When hexagonal Ti5Si3 is calculated with RPBE (remark: not checked against measurements), the combined area of the spin-up and spin-down Fermi surfaces is 13.6 Å⁻², the mean Fermi velocity v_F is 2.64 ×10⁵ m/s and the density of states at the Fermi level is 0.536 states/(eV atom).
We ran LAK on r2SCAN geometries on an H atom (neighbours Ga at 1.55 Å (which has 3 O), Ga at 2.00 Å (4 O); nearest O at 2.24 and 2.72 Å) at an O vacancy holding one H (charge 0; as H on metal; the missing O was bonded to 3 Ga; nearest metals Ga at 1.9 Å, Ga at 1.9 Å, Ga at 2.5 Å, Ga at 3.3 Å and Ga at 3.3 Å) in amorphous 1:3:2 indium-gallium-zinc oxide (remark: a learned potential made the glass; this form is never the stable one in HSE06) and found that its site-projected s spin magnetisation (PAW sphere) is 0.001 electrons.
When the reaction Ru(C6H6)(chd) → Ru(C6H6)* + chd (with further changes of bonds; Ru(C6H6)(chd) = (benzene)(1,3-cyclohexadiene)ruthenium) on methylated amorphous SiO2 with 2.8 Si-CH3/nm² and 1.4 OH/nm² (model of SiOCH) (1.45 nm² cell, gas at 10 Pa) is calculated with transition-state theory on r2SCAN+rVV10 (remark: this method missed its lab check on sticking probabilities; a lower path may exist; one patch of a glass that a learned potential made; other bonds change too; the slab may have a lower form; with estimated vibrations), the log10 of the pre-exponential factor for the reaction from the adsorbed state in s⁻¹ at 250 °C is 11.7 and the common logarithm of the forward reaction rate coefficient (per second, from the adsorbed state) at 250 °C is -8.0.
We ran r2SCAN+rVV10 on polar orthorhombic (Pca21) ZrO2 with Sr on 3.12% of the cation sites and compensating vacancies on 1.56% of the O sites ((111) film at +3% biaxial strain, one quasi-random Zr31SrO63 cell, uniform polarization reversal with the polar and spacer layers swapping roles) and found that its V_TS per cation is 35.02 Å³ and its calculated energy band gap (at the transition state) is 4.16 eV.
We ran rev-vdW-DF2 on pseudomorphic Zn on Rh(111) (remark: the same calculation in r2SCAN+rVV10 missed its lab check on wetting) and found that its energy per atom to add ML 1, referenced to strain-free bulk metal (negative if wetting) is -0.84 eV, its layer 2 addition energy per atom, relative to the equilibrium bulk metal is -0.10 eV, its layer 3 addition energy per atom, relative to the equilibrium bulk metal is -0.03 eV, its change in surface free energy from the first ML at 0 K, with the metal chemical potential set to the bulk metal is -2.14 J/m^2, its first-layer binding energy per atom with respect to isolated gas-phase atoms (positive if bound) is 1.94 eV and its energy per film atom to move the first monolayer from on top of the substrate to just below its top layer is 0.27 eV.
When bare MgO(100) (1.41 nm² cell) is calculated with HSE06//r2SCAN+rVV10, the E_HOMO of the slab's top half (vs. vacuum level) is -6.11 eV and the lowest unoccupied state in the upper half of the slab, referenced to the vacuum level is -1.23 eV.
When the reaction O(g) → O(surface) on initially bare Cu(100), after adsorbing 7.9 O per nm² (1.01 nm² cell) is calculated with r2SCAN+rVV10 (remark: this method missed its lab check), the mean reaction energy between zero coverage and this coverage is -4.90 eV.
We ran HISS on a Ga self-interstitial (Ga_i) in monoclinic Ga2O3 (net spin 1 μB at charge +2 and 0 μB at charge +1) (remark: one charge is never the lowest (negative U); this method missed its lab check) and found that its (+2/+1) charge transition level above the VBM is 4.24 eV and its (+2/+1) charge transition level below the CBM is 1.15 eV.